Calculated properties

amorphous Se-Sb-Ge (40 at.% Sb and 8 at.% Ge, balance Se) by r2SCAN+rVV10 (remark: a learned potential made the glass) → density ρ 5.182 g/cm^3, Young's modulus of elasticity 21.0 GPa, average coordination number Z 2.66, bond length (mean) 2.634 Å, formation energy -0.138 eV/atom
amorphous As-Ge-Te-S (27 at.% Ge, 20 at.% Te and 12 at.% S, balance As) by r2SCAN+rVV10 (remark: a learned potential made the glass) → density ρ 4.829 g/cm^3, Young's modulus of elasticity 30.9 GPa, average coordination number Z 2.95, bond length (mean) 2.500 Å, formation energy 0.0263 eV/atom
amorphous Ta50Ti50 oxide by r2SCAN+rVV10 (remark: a learned potential made the glass) → density ρ 6.184 g/cm^3, Young's modulus of elasticity 103 GPa, mean cationic coordination number ⟨CN⟩ 5.67, bond length (mean) 1.950 Å, formation energy -3.14 eV/atom
amorphous silicon lanthanum aluminum oxide (Si0.6La0.3Al0.1O1.8) by a learned potential → density ρ 3.617 g/cm^3, number density 67.76 atoms/nm³, mean cationic coordination number 4.922
amorphous Ti–Pb–O (25.9 at.% Ti, 11.1 at.% Pb and 63 at.% O) by r2SCAN+rVV10 (remark: a learned potential made the glass) → density ρ 5.636 g/cm^3, Young's modulus of elasticity 75.6 GPa, mean cationic coordination number ⟨CN⟩ 5.64, bond length (mean) 2.131 Å, formation energy -2.87 eV/atom
amorphous yttrium silicon aluminum oxide (Y0.38Si0.32Al0.3O1.66) by r2SCAN+rVV10 (remark: a learned potential made the glass) → density ρ 3.812 g/cm^3, Young's modulus of elasticity 111 GPa, mean cationic coordination number ⟨CN⟩ 5.06, bond length (mean) 2.005 Å, formation energy -3.39 eV/atom
amorphous silicon aluminum oxide (Si0.84Al0.16O1.92) by r2SCAN+rVV10 (remark: a learned potential made the glass) → density ρ 2.311 g/cm^3, Young's modulus of elasticity 69.1 GPa, mean cationic coordination number ⟨CN⟩ 4.00, bond length (mean) 1.639 Å, formation energy -2.97 eV/atom
amorphous tin silicon tungsten oxide (Sn0.51Si0.29W0.2O2.2) by r2SCAN+rVV10 (remark: a learned potential made the glass) → density ρ 5.162 g/cm^3, Young's modulus of elasticity 75.9 GPa, mean cationic coordination number ⟨CN⟩ 5.05, bond length (mean) 1.912 Å, formation energy -2.13 eV/atom
amorphous Ta77Nb23 oxide by r2SCAN+rVV10 (remark: a learned potential made the glass) → density ρ 6.678 g/cm^3, Young's modulus of elasticity 93.7 GPa, mean cationic coordination number ⟨CN⟩ 5.61, bond length (mean) 1.956 Å, formation energy -2.99 eV/atom
amorphous As30Ge20Sb18Te32 by r2SCAN+rVV10 (remark: a learned potential made the glass) → density ρ 5.463 g/cm^3, Young's modulus of elasticity 26.9 GPa, average coordination number Z 2.97, bond length (mean) 2.658 Å, formation energy 0.0765 eV/atom
amorphous SiLaON (28.6 at.% Si, 11.7 at.% La, 29.9 at.% O and 29.9 at.% N) by r2SCAN+rVV10 (remark: a learned potential made the glass) → density ρ 4.088 g/cm^3, Young's modulus of elasticity 119 GPa, mean cationic coordination number ⟨CN⟩ 4.91, bond length (mean) 2.071 Å, formation energy -2.23 eV/atom
amorphous Zr-Si-Ti (27 at.% Si and 15 at.% Ti, balance Zr) by r²SCAN (remark: a learned potential made the glass) → density ρ 5.683 g/cm^3, average coordination number Z 11.9, bond length (mean) 3.048 Å, formation energy -0.419 eV/atom
amorphous Fe-B-Sc (24 at.% B and 12 at.% Sc, balance Fe) by r²SCAN (remark: a learned potential made the glass) → density ρ 6.335 g/cm^3, average coordination number Z 11.8, bond length (mean) 2.513 Å, formation energy -0.0430 eV/atom
amorphous yttrium silicon aluminum oxide (Y0.36Si0.35Al0.29O1.675) by a learned potential → density ρ 3.577 g/cm^3, number density 75.37 atoms/nm³, mean cationic coordination number 5.036
amorphous silicon boron lithium oxide (Si0.5B0.44Li0.06O1.69) by r2SCAN+rVV10 (remark: a learned potential made the glass) → density ρ 2.084 g/cm^3, Young's modulus of elasticity 45.0 GPa, mean cationic coordination number ⟨CN⟩ 3.57, bond length (mean) 1.549 Å, formation energy -2.76 eV/atom
amorphous tantalum bismuth lead oxide (Ta0.5Bi0.44Pb0.06O1.97) by r2SCAN+rVV10 (remark: a learned potential made the glass) → density ρ 8.232 g/cm^3, Young's modulus of elasticity 64.2 GPa, mean cationic coordination number ⟨CN⟩ 5.68, bond length (mean) 2.160 Å, formation energy -2.35 eV/atom
amorphous Te-S-Ge (38 at.% S and 19 at.% Ge, balance Te) by r2SCAN+rVV10 (remark: a learned potential made the glass) → density ρ 4.281 g/cm^3, Young's modulus of elasticity 19.3 GPa, average coordination number Z 2.46, bond length (mean) 2.458 Å, formation energy -0.0975 eV/atom
amorphous silicon boron calcium oxide (Si0.56B0.38Ca0.06O1.75) by r2SCAN+rVV10 (remark: a learned potential made the glass) → density ρ 2.168 g/cm^3, Young's modulus of elasticity 47.0 GPa, mean cationic coordination number ⟨CN⟩ 3.75, bond length (mean) 1.615 Å, formation energy -2.83 eV/atom
amorphous titanium niobium hafnium oxide (Ti0.69Nb0.19Hf0.12O2.095) by r2SCAN+rVV10 (remark: a learned potential made the glass) → density ρ 4.793 g/cm^3, Young's modulus of elasticity 116 GPa, mean cationic coordination number ⟨CN⟩ 5.73, bond length (mean) 1.970 Å, formation energy -3.25 eV/atom
amorphous zirconium niobium bismuth oxide (Zr0.5Nb0.29Bi0.21O2.04) by r2SCAN+rVV10 (remark: a learned potential made the glass) → density ρ 6.026 g/cm^3, Young's modulus of elasticity 98.2 GPa, mean cationic coordination number ⟨CN⟩ 6.17, bond length (mean) 2.133 Å, formation energy -3.01 eV/atom
amorphous Ti-Zr-Ca (32 at.% Zr and 26 at.% Ca, balance Ti) by r²SCAN (remark: a learned potential made the glass) → density ρ 3.917 g/cm^3, average coordination number Z 12.0, bond length (mean) 3.247 Å, formation energy 0.249 eV/atom
amorphous S-Te-Ge-Ga (32 at.% Te, 18 at.% Ge and 10 at.% Ga, balance S) by r2SCAN+rVV10 (remark: a learned potential made the glass) → density ρ 4.128 g/cm^3, Young's modulus of elasticity 21.9 GPa, average coordination number Z 2.70, bond length (mean) 2.419 Å, formation energy -0.245 eV/atom
amorphous zinc germanium tungsten oxide (Zn0.56Ge0.28W0.16O1.6) by r2SCAN+rVV10 (remark: a learned potential made the glass) → density ρ 5.508 g/cm^3, Young's modulus of elasticity 68.7 GPa, mean cationic coordination number ⟨CN⟩ 4.46, bond length (mean) 1.903 Å, formation energy -1.81 eV/atom
amorphous Ge50Se50 by r2SCAN+rVV10 (remark: a learned potential made the glass) → density ρ 4.778 g/cm^3, Young's modulus of elasticity 30.4 GPa, average coordination number Z 3.01, bond length (mean) 2.483 Å, formation energy -0.117 eV/atom